Pnma TiSi(001) on Fd-3m Ag2MoO4(111) was studied in r²SCAN+rVV10 (remark: this method failed a lab check: work of separation), where its interface separation energy equals 2.13 J m-2.
Within r²SCAN+rVV10, P213 CoSi(110)/Pm-3m PrCd(110) is found to have an interface separation energy of 2.63 J m-2, a closest atomic contact across the interface of 2.64 Å and a Φ(film) − Φ(substrate) of 1.61 eV.
amorphous SiO2 covered by CaNb was studied in r²SCAN with HSE06 band edges (remark: a learned potential made the glass; doubtful), where its hole injection barrier equals 6.251 eV.
an Al(111) coating on rock salt-structured NaCl(110) was studied in r²SCAN+rVV10 with HSE06 band edges, where its electron injection barrier equals 2.42 eV.